DFT-PBEsol gives a neutral N vacancy in Ca4In2N [I41/amd] (28-atom cell) a N(E) within ~0.4 eV of EF of 0.352 states/eV per atom.

DFT-PBEsol predicts that Ta substituting for V in HfVMo2 [P2/m] (25% Ta) has a N(E) within ~0.4 eV of EF of 1.004 states/eV per atom.

rSCAN gives Hf2Zr2NbC3N2 [Imm2, No. 44] a N(E) within ~0.4 eV of EF of 0.266 states/eV per atom.

DFT (LDA) gives antimony at the tellurium position (site 1 of 5) in ScGe2InTe5 [P3m1, No. 156] (20% Sb) (remark: doubtful: the average over energy may be far from the value at the Fermi level itself, and can even change the other way) a N(E) within ~0.4 eV of EF of 0.397 states/eV per atom.

LAK gives SnPbSi2Ge4 [Fmm2, No. 42] a N(E) within ~0.4 eV of EF of 0.025 states/eV per atom.

PBE+D3(BJ) gives Ga2CO [P3m1, No. 156] a N(E) within ~0.4 eV of EF of 0.103 states/eV per atom.

r2SCAN+D3(BJ) predicts that Ga4AlN3P2 [R3m, No. 160] has a N(E) within ~0.4 eV of EF of 0.042 states/eV per atom.

DFT-PBEsol predicts that the neutral tin vacancy in SnSiGe2 [P3m1, No. 156] (36-atom cell) has a N(E) within ~0.4 eV of EF of 0.205 states/eV per atom.

DFT-PBE predicts that TiVO4 [Cmmm, No. 65] has a N(E) within ~0.4 eV of EF of 0.418 states/eV per atom, a spin polarization around the Fermi energy of 93.84 % and a largest on-site spin moment of 0.914 μ_B.

DFT-PBE predicts that Ag3Sb [Pmmn, No. 59] (under +1% of biaxial strain in the (010) plane) has a N(E) within ~0.4 eV of EF of 0.263 states/eV per atom.

DFT-PBE predicts that arsenic at the carbon position (next to 3 Si and 1 Ta) in TaSiC2 [P3m1, No. 156] (1 in 18) has a N(E) within ~0.4 eV of EF of 0.353 states/eV per atom.

GFN1-xTB (tight binding) predicts that neutral selenium on the sulfur site (next to 3 Mo) in TiMoS2Se2 [P3m1, No. 156] (24-atom cell) (remark: doubtful: it relaxed to a cell whose proportions differ from the given one's by over 8%) has a N(E) within ~0.4 eV of EF of 0.557 states/eV per atom.

DFT-PBE predicts that the neutral zirconium vacancy (next to 5 C and 1 N) in Zr2CN [P4/mmm, No. 123] (48-atom cell) has a N(E) within ~0.4 eV of EF of 0.268 states/eV per atom.

r2SCAN+rVV10 predicts that a neutral Hf-on-Nb antisite in NbHfTe4 [P-6m2] (24-atom cell) has a N(E) within ~0.4 eV of EF of 0.459 states/eV per atom.

DFT-PBEsol gives hafnium at the zirconium position in Zr2Ti3N5 [R-3m, No. 166] (1 in 8) a N(E) within ~0.4 eV of EF of 0.369 states/eV per atom.

r2SCAN+D3(BJ) predicts that nitrogen at the sulfur position (next to 3 Hf) in HfNbS4 [P-3m1, No. 164] (25% N) has a N(E) within ~0.4 eV of EF of 0.559 states/eV per atom.